Calculated properties

Co_i in amorphous Zr<sub>2</sub>Al<sub>2</sub>O<sub>7</sub>, charge +2, mean over cells' lowest sites by DFT (r2SCAN) (remark: this method missed its lab check; a learned potential made the glass) => d<sub>min</sub>(Co–X), X = any neighbouring atom 1.96 angstrom
Ge [Fd-3m, No. 227], Co interstitial at the perfect screw dislocation, Burgers vector 1/2⟨110⟩, line along ⟨110⟩, core structure: glide set, reconstructed with a double period, one defect per 16.1 Å of line by DFT (r2SCAN) => d<sub>NN</sub>(Co), bulk, q = +1 2.52 angstrom, q_Löwdin(Co), bulk, defect charge +1 0.80 e, Hirshfeld magnetic moment of Co in the bulk in charge state +1 1.75 Bohr magnetons